Calculated properties

When m-Hf₀.₅Zr₀.₅O₂ (space group P21/c) with substitutional Al at 12.5% and Ge at 6.25% of cation sites plus charge-compensating vacancies at 3.12% of O sites (zero stress, one Hf₁₃Zr₁₃Al₄Ge₂O₆₂ special quasirandom structure (SQS)) is calculated with r2SCAN+rVV10, the effective coordination number of Al is 4.8, the mean bond length of Al is 1.876 Å, the effective coordination number of Hf is 6.4, the mean bond length of Hf is 2.111 Å, the effective coordination number of Zr is 6.4 and the mean bond length of Zr is 2.124 Å.

When the (Fᵢ–Fᵢ) defect complex in diamond cubic silicon [Fd3̄m, #227] (charge 0, C2h symmetry, local vibrational mode: the 2nd highest of 2 found about its light atoms, shared by the defect's F and F) is calculated with r2SCAN (remark: further local modes may be missing), the share of the mode's kinetic energy (on one of the defect's two F) is 0.27, the share of the mode's kinetic energy (on the other of the defect's two F) is 0.24, the share of the mode's kinetic energy (on a Si 1.72 Å from the defect's F, the higher in share of 2 such) is 0.22, the share of the mode's kinetic energy (on a Si 1.72 Å from the defect's F, the lower in share of 2 such) is 0.20 and the angle of the motion from a ⟨100⟩ direction (for one of the defect's two F) is 10 degrees.

We ran r2SCAN on one impact of a neutral 25 eV He atom on bare W(100) (incident along the normal, on a line that passes 0.46 Å from W at the top and 1.80 Å from W 1.5 Å below the top, slab at 0 K, at the moment of the greatest force on the projectile) (remark: not checked against measurements; one trajectory, not a mean) and found that its potential energy (relative to the slab at rest and the projectile far away) is 20.48 eV.

When a free pair of neutral chlorine and scandium atoms (lowest electronic state found, head-on collision, vs. center-of-mass energy) is calculated with scalar-relativistic ωB97M-V (remark: not checked against measurements), the distance of closest approach (at 1 eV) is 1.664 Å, the distance of closest approach (at 3 eV) is 1.602 Å, the distance of closest approach (at 10 eV) is 1.455 Å, the distance of closest approach (at 30 eV) is 1.238 Å, the distance of closest approach (at 100 eV) is 0.947 Å and the distance of closest approach (at 300 eV) is 0.711 Å.

When the (Al_Ga–Fᵢ) defect complex in IGZO [P2/m, #10] (Ga and Zn ordered in rows, charge +2, spin 3/2, about C1 symmetry, nucleus: O with 1 Ga at 1.85 Å and 1 Al at 1.96 Å, with the most spin) is calculated with HSE06, the isotropic ¹⁷O hyperfine coupling a is -16.6 MHz, the axial ¹⁷O hyperfine coupling b (A∥ = a + 2b) is -37.9 MHz, the quadrupole coupling eQVzz/h of ¹⁷O is -12.0 MHz, the field-gradient asymmetry η is 0.35, the net spin on the atom (in its Voronoi cell) is 0.734 electrons and the net s spin on the atom (in its PAW sphere) is 0.011 electrons.

We ran r2SCAN+rVV10 on the ligand transfer F* + NbCl5 → Cl* + NbFCl4, which hands Cl to a top Hf atom (originally bonded to 5 F and 1 O) on amorphous HfO₂ film surface carrying 6.7 fluorine atoms per nm² (1.19 nm² supercell) (remark: not checked against measurements; one patch of a glass that a learned potential made; the ligand ends on another atom; the surface is metastable, as it has a lower form) and found that its reaction energy (from the separated reactants to the separated products) is -0.07 eV and its desorption energy of the gaseous product is 0.80 eV.

When H2 adsorbed on Ru(0001) + (2×2)-O_hcp at θ = 1/4 (surface cell area 1.01 nm²) is calculated with rev-vdW-DF2//r2SCAN+rVV10 (remark: not checked against measurements), the molecular adsorption energy (negative if bound) is -0.54 eV.

When FeB-type zirconium monosilicide (structure optimized with r2SCAN, axes chosen so that a > c > b) is calculated with r2SCAN + Boltzmann transport with a constant mean free path (remark: not checked against measurements), the transverse orbital magnetoresistance Δρ/ρ (averaged over three axes, with field times mean free path at 100 T nm) is 4.1 %, the transverse orbital magnetoresistance Δρ/ρ (averaged over three axes, with field times mean free path at 1000 T nm) is 120 %, the longitudinal orbital magnetoresistance Δρ/ρ (averaged over three axes, with field times mean free path at 100 T nm) is 1.8 % and the longitudinal orbital magnetoresistance Δρ/ρ (averaged over three axes, with field times mean free path at 1000 T nm) is 35 %.

When the gas-phase ion-pair formation e⁻ + Ru(CO)(CNMe) → Ru(CNMe)⁻ + CO⁺ + e⁻ (CNMe: methyl isocyanide) is calculated with B2GP-PLYP-D3(BJ)//ωB97X-D3(BJ) (remark: not checked against measurements; a ground state's spin is unsure; spin-contaminated), the thermochemical threshold energy at 0 K is 15.67 eV.

We ran r2SCAN ΔSCF on a Zn atom (with a share of the trapped electrons; neighbours O at 1.96, 2.07 and 2.13 Å; nearest metal Zn at 2.36 Å; 4.11 Å from the defect) at interstitial H (charge -1; as a hydroxyl; nearest metals Zn at 2.4 Å, Ga at 2.4 Å, Zn at 2.4 Å, Zn at 2.7 Å and Zn at 2.7 Å) in amorphous Ga-Zn mixed oxide with a molar Ga-to-Zn ratio of 1:2 (remark: not checked against measurements; a learned potential made the glass; metals trap two of the electrons, and in HSE06 such forms are almost never as stable as charge +1; without the cell's charged background, about 0.2 eV higher per unit of positive charge) and found that its core-level Zn 2p binding-energy shift (relative to its element's mean in the defect-free film) is -0.14 eV.

We ran PBE0-D3(BJ)//ωB97X-D3(BJ) on gaseous Ga(allyl)2 (name: bis(allyl)gallium) (remark: not checked against measurements) and found that its vertical ionization energy is 6.68 eV, its adiabatic ionization energy is 5.97 eV, its vertical electron affinity is 1.11 eV, its adiabatic electron affinity is 1.54 eV and its anion vertical detachment energy is 1.76 eV.

We ran r2SCAN+rVV10 on a C atom (bonded to 4 C) of intact adsorbed tBuCOOH on p(2×1)-O/Mo(110) (0.5 ML, threefold hollow) (surface concentration Γ = 0.89 nm⁻²) and found that its shortest bond length C-C is 1.51 Å, its longest bond length C-C is 1.54 Å and its height above the adsorbate-free surface's top heavy atom is 3.1 Å.

When gaseous FeCpCl(CO) (name: carbonylchloro(cyclopentadienyl)iron) is calculated with r2SCAN-D4//ωB97X-D3(BJ) (remark: not checked against measurements; a ground state's spin is unsure), the vertical ionization energy is 7.63 eV, the adiabatic ionization energy is 7.51 eV, the vertical electron affinity is 1.55 eV, the adiabatic electron affinity is 1.69 eV and the anion vertical detachment energy is 2.47 eV.

We ran ωB97M-V//r2SCAN+rVV10 on the reaction O-[C3H9Si]* + RuCp2 → O-Ru(C5H5)* + [C3H9Si]C5H5 (RuCp2 = bis(cyclopentadienyl)ruthenium) at a full inhibitor layer of (dimethylamino)trimethylsilane (bound by SiMe3(NMe2) + H* → SiC3H9* + C2H7N; 2.8 per nm²), less one molecule per cell, on a-SiO₂ (4.1 OH/nm²) (surface cell area 1.45 nm²) (remark: not checked against measurements; a higher saddle may lie on the way; an unconfirmed saddle; one patch of a glass that a learned potential made; the slab has a lower form) and found that its transition-state energy (relative to the separated reactants) is 3.39 eV and its activation barrier (from the adsorbed state) is 4.16 eV.

When a free pair of neutral osmium and bismuth atoms (lowest-energy electronic state found) is calculated with scalar-relativistic r2SCAN, the energy of the next electron configuration found above the lowest (0.45 Å apart) is 0.82 eV, the energy of the next electron configuration found above the lowest (0.5 Å apart) is 0.04 eV, the energy of the next electron configuration found above the lowest (0.6 Å apart) is 0.79 eV, the energy of the next electron configuration found above the lowest (1 Å apart) is 0.62 eV, the energy of the next electron configuration found above the lowest (1.1 Å apart) is 0.47 eV and the energy of the next electron configuration found above the lowest (1.2 Å apart) is 0.81 eV.

When an F atom (bonded to C, and to Al of the surface) of intact adsorbed CF4 on clean (0001) face of Al₂O₃ in the alpha phase (surface concentration Γ = 0.73 nm⁻²) is calculated with PBEsol ΔSCF on r2SCAN+rVV10 geometries (remark: not checked against measurements), the core-level F 1s binding-energy shift (relative to F bonded to C in gaseous CF4) is -0.25 eV.

When the reaction CH2CH* + O* → CH2C* + OH* on Ni(111) is calculated with harmonic transition-state theory on optB88-vdW//rev-vdW-DF2 (remark: the same calculation in rev-vdW-DF2 missed its lab check on barriers), the log10 of the forward rate constant in s⁻¹ (200 °C, per site at unit coverages) is 2.6, the log10 of the forward rate constant in s⁻¹ (300 °C, per site at unit coverages) is 4.5, the log10 of the forward rate constant in s⁻¹ (400 °C, per site at unit coverages) is 5.8 and the log10 of the backward rate constant in s⁻¹ (300 °C, per site at unit coverages) is 3.1.

We ran HISS on O vacancy near the amorphous SiO₂/amorphous InGaZnO₄ interface (within non-crystalline InGaZnO₄, 1.2 Å from interface no. 2) (remark: one site in one model; a metastable level in HSE06; the same calculation in HSE06 missed its lab check) and found that its transition level above valence band of amorphous InGaZnO4 (+1/0) is 2.29 eV.

We ran r2SCAN+rVV10 on a β-Ga₂O₃ film (C2/m phase, (2̄01) orientation, free-standing, 2 cation layers) (clean slab, indexed to a 12.2 × 3.0 × 5.8 Å bulk cell) (remark: not checked against measurements; the film left that phase as it relaxed, and what it became depends on the search) and found that its mean cation Bader charge in cation layer 1 (counted from the face with the higher vacuum level) is 1.90 e and its mean cation Bader charge in cation layer 2 (counted from the face with the higher vacuum level) is 1.92 e.

When V3Ga2N [P4132] (r2SCAN structure) is calculated with LAK + Boltzmann transport with a constant mean free path (remark: the same calculation in r2SCAN missed its lab check; a lower, magnetic state may exist; the mean Hall coefficient's sign depends on the scattering that is assumed), the apparent carrier density from the size of the mean Hall coefficient at 295 K is 23.0 ×10²² cm⁻³ and the Hall mobility at 295 K per nm of mean free path is 0.0590 cm²/(V s).

When a 3-atom Mo cluster on bare β-Mo2N(001) (lowest form found, unreacted with the surface) is calculated with r2SCAN+rVV10 (remark: this method missed its lab check; rests on an intact structure that is metastable against reacting with the surface; the slab's magnetism may be an artefact), the binding energy per atom against isolated adatoms (positive if bound) is 0.64 eV, the energy per atom relative to the bulk metal is 1.74 eV and the binding energy per atom against free atoms (positive if bound) is 4.24 eV.

We ran r2SCAN+rVV10 on r2SCAN geometries on (101) cleavage of tungsten disilicide [I4/mmm, #139] (C11b-type structure, split across a 0.98 Å interlayer gap, exposing silicon on each face) (remark: not checked against measurements) and found that its relaxed work of separation (both faces together, in the 1×1 cell) is 5.13 J/m², its rigid work of separation (both faces together, unrelaxed) is 5.43 J/m² and its peak traction (in rigid separation, estimated at r2SCAN's peak opening) is 42.6 GPa.

When Hf substituting for one Ti atom at a depth of 4.5 Å in Ti(0001) is calculated with BEEF-vdW on rescaled rev-vdW-DF2 geometries (remark: the same calculation in rev-vdW-DF2 missed its lab check on pure metals; magnetic, but relaxed without spin), the substitution energy (Hf taken from solid Hf, Ti returned to solid Ti) is 0.14 eV.

We ran harmonic transition-state theory on RPBE//rev-vdW-DF2 on the reaction Al(N(CH3)2)2* → Al(N(CH3)2)* + N(CH3)2* on Al-terminated Al3Ti(110) and found that its log10 of the forward rate constant in s⁻¹ (200 °C) is 2.2, its log10 of the forward rate constant in s⁻¹ (300 °C) is 4.2, its log10 of the forward rate constant in s⁻¹ (400 °C) is 5.7 and its log10 of the backward rate constant in s⁻¹ (300 °C, per site at unit coverages) is 9.5.